Computed values

orthorhombic Ti2WMoS8 (Imm2), neutral missing sulfur atom (site 1 of 4), 24-atom cell | optB88-vdW (remark: doubtful: the average over energy may be far from the value at the Fermi level itself, and can even change the other way) | density of states within about 0.4 eV of the Fermi energy 0.371 states/eV per atom
monoclinic Zr2Ru3NiSiGe2 (Pm) | r2SCAN | density of states within about 0.4 eV of the Fermi energy 0.597 states/eV per atom | Hill-averaged shear modulus GH 59.32 GPa | E_VRH 160.7 GPa | Hill-averaged Poisson ratio 0.355 | speed of sound (longitudinal, polycrystalline) 5.533 km/s | S-wave velocity of the polycrystalline material 2.626 km/s
monoclinic VW3Rh8 (C2/m) | r2SCAN+SOC | density of states within about 0.4 eV of the Fermi energy 0.808 states/eV per atom
TaPd7 (C2/m) | vdW-DF3-opt1 | density of states within about 0.4 eV of the Fermi energy 0.626 states/eV per atom
kotulskite (PdTe), tellurium-site selenium, 1 in 16 | r2SCAN+SOC | density of states within about 0.4 eV of the Fermi energy 0.502 states/eV per atom
cubic TaW7 (Pm-3) | OFR2 (remark: doubtful) | density of states within about 0.4 eV of the Fermi energy 0.495 states/eV per atom
Sc4Ge3 (I-43d) | HISS | density of states within about 0.4 eV of the Fermi energy 0.381 states/eV per atom | Hill-averaged shear modulus GH 60.73 GPa | E_VRH 149.2 GPa | C11 194.8 GPa | C12 40.11 GPa | C44 51.62 GPa
Co6NiSi7 (C2/m), neutral Co vacancy (site 1 of 3), 28-atom cell | HISS | density of states within about 0.4 eV of the Fermi energy 0.125 states/eV per atom | electron spin polarization in an energy window around EF 15.11 % | total spin moment per cell 9.066 Bohr magnetons | largest atomic spin magnetic moment 1.243 Bohr magnetons
La2AgF8 (C2/m), Ca substituting for La, 1 in 6 | PBEsol | density of states within about 0.4 eV of the Fermi energy 0.223 states/eV per atom
WC-type MoN (P-6m2) | LDA | density of states within about 0.4 eV of the Fermi energy 0.552 states/eV per atom
monoclinic Y6GeTe3Se2 (C2/m) | BEEF-vdW | density of states within about 0.4 eV of the Fermi energy 0.424 states/eV per atom
tetragonal Ca2Cu3ZnGe4 (P-4m2), neutral missing germanium atom (site 3 of 3), 30-atom cell | BEEF-vdW | density of states within about 0.4 eV of the Fermi energy 0.395 states/eV per atom
monoclinic Hf8C2N3 (C2/m) | PBEsol | density of states within about 0.4 eV of the Fermi energy 0.434 states/eV per atom
tetragonal CaTaGe (P4/nmm), neutral carbon in an interstitial position, 24-atom cell | BEEF-vdW | density of states within about 0.4 eV of the Fermi energy 0.296 states/eV per atom
hexagonal TiS (P63/mmc), titanium-site ruthenium, 1 in 18 | HISS | density of states within about 0.4 eV of the Fermi energy 0.450 states/eV per atom
tetragonal Zr3Fe2Rh (P4/mmm) | r2SCAN+rVV10 | density of states within about 0.4 eV of the Fermi energy 0.674 states/eV per atom | electron spin polarization in an energy window around EF 1.60 % | largest atomic spin magnetic moment 1.610 Bohr magnetons